DFT results

Crystal & Space group & Case & Theory & Remark & Principal ¹¹⁵In hyperfine value (smallest in size) [MHz] & Principal ¹¹⁵In hyperfine value (middle in size) [MHz] & Principal ¹¹⁵In hyperfine value (largest in size) [MHz] \\
\hline
indium gallium zinc oxide & P2/m, No. 10 & Co_Ga, Ga and Zn ordered in rows, charge 0, spin 2, about Cs symmetry, nucleus: In with 6 O at 2.16 to 2.24 Å, 3.66 Å from the atom with the most spin & HSE06 & the isotropic part lacks core polarization & -2.90 & -3.97 & -4.15 \\
bixbyite In2O3 & Ia-3 & vacancy of In, charge -2, spin 1/2, on the In site with 6 O at a mean 2.19 Å, about C1 symmetry, nucleus: In with 6 O at 2.09 to 2.28 Å, 4.91 Å from the atom with the most spin & HSE06 & this charge is never the stable one; the isotropic part lacks core polarization & -18.9 & -20.6 & -20.6 \\